DFT results

[r2SCAN-D4//PBE0-D3(BJ)] gas-phase reaction Sc(dmap)3 + H2O → Sc(OH)(dmap)2 + Hdmap, dmap: 1-dimethylamino-2-propoxo (remark: not checked against measurements; the saddle lies below the separated products; the reactants first form a complex; the barrier from the reactants' complex may be much higher): Δ‡H (one step, 298 K, from separated reactants) = -25.9 kJ/mol
[CCSD(T)//ωB97X-D3(BJ)] SiH₂Cl₂ + CH₃ → SiH₂Cl + CH₃Cl (abstraction, gas phase) (remark: the same calculation in ωB97M-V missed its lab check on activation energies): enthalpy barrier at 298 K with respect to the free reactants on the doublet potential energy surface = 145.4 kJ/mol
[PBE0-D3(BJ)//ωB97X-D3(BJ)] gas-phase abstraction Ru(PhEt)(chd) + H → Ru(cyclo[C(CHCH3)CHCHCHCHCH])(chd) + H2, PhEt: ethylbenzene, chd: 1,3-cyclohexadiene (remark: the same calculation in ωB97M-V missed its lab check on activation energies): enthalpy barrier at 298 K with respect to the free reactants on the doublet potential energy surface = 10.8 kJ/mol
[CCSD(T)//PBE0-D3(BJ)] gas-phase reaction ZnMe(nBu) → ZnHMe + C4H8, C4H8: 1-butene (remark: not checked against measurements): ΔH^‡(298 K), single step = 177.6 kJ/mol
[PBE0-D3(BJ)//ωB97X-D3(BJ)] gas-phase reaction Ru(chd)(CO)2 + cyclo[NHSiH2NHSiH2] → RuH(cyclo[NSiH2NHSiH2])(chd)(CO)2, second reactant: a molecular model of a silazane ring of two Si; surface modeled: silicon nitride; chd: 1,3-cyclohexadiene (remark: not checked against measurements; a structure keeps a stray imaginary mode): activation enthalpy at 298 K relative to the separated reactants on the singlet surface = 65.7 kJ/mol
[CCSD(T)//ωB97X-D3(BJ)] gas-phase H₂O activation by RhCl(CO) through oxidative addition to yield RhH(OH)Cl(CO) (remark: the same calculation in ωB97M-V missed its lab check on activation energies; its basis overbinds saddles with such heavy atoms, so the barrier is probably too low): ΔH‡(298 K) relative to separated reactants on the triplet surface = 141.9 kJ/mol
[PBE0-D3(BJ)//ωB97M-V] gas-phase reaction CH3CH(CH3)NCCH2 → CH3CHCH2 + CH2CNH (remark: the same calculation in ωB97M-V missed its lab check on main-group barriers): ΔH‡_298 (single step) = 259.3 kJ/mol
[CCSD(T)//ωB97X-D3(BJ)] reaction SiBr₄(g) + SiH₄(g) → SiH₃SiBr₃(g) + HBr(g) (remark: not checked against measurements; its basis overbinds saddles with such heavy atoms, so the barrier is probably too low): activation enthalpy at 298 K relative to the separated reactants on the singlet surface = 255.9 kJ/mol
[ωB97M-V//PBE0-D3(BJ)] the gas-phase reaction AsCl3 + HF → AsFCl2 + HCl (remark: not checked against measurements; the barrier from the reactants' complex may be much higher): Δ‡H (one step, 298 K, from separated reactants) = 101.4 kJ/mol, one-step free-energy barrier at T = 298 K and p = 1 bar, measured from the isolated reactants = 140 kJ/mol, one-step free-energy barrier at T = 500 K and p = 1 bar, measured from the isolated reactants = 167 kJ/mol, one-step free-energy barrier at T = 700 K and p = 1 bar, measured from the isolated reactants = 194 kJ/mol
[CCSD(T)//PBE0-D3(BJ)] gas-phase reaction SiH2(NMe2)2 + HF → SiH2F(NMe2) + HNMe2 (remark: not checked against measurements; the barrier from the reactants' complex may be much higher): Δ‡H (one step, 298 K, from separated reactants) = 8.6 kJ/mol
[PBE0-D3(BJ)//ωB97X-D3(BJ)] abstraction reaction RuCl₂(CO)₃ + H → RuCl(CO)₃ + HCl in the gas phase (remark: the same calculation in ωB97M-V missed its lab check on activation energies): enthalpy barrier at 298 K with respect to the free reactants on the doublet potential energy surface = -93.0 kJ/mol
[ωB97M-V//ωB97X-D3(BJ)] gas-phase reaction Ti(N(CH3)2)4 + cyclo[NHSiH2NHSiH2] → Ti(cyclo[NSiH2NHSiH2])(N(CH3)2)3 + HN(CH3)2, second reactant: a molecular model of a silazane ring of two Si; surface modeled: silicon nitride (remark: not checked against measurements; a structure keeps a stray imaginary mode): activation enthalpy at 298 K relative to the separated reactants on the singlet surface = 30.4 kJ/mol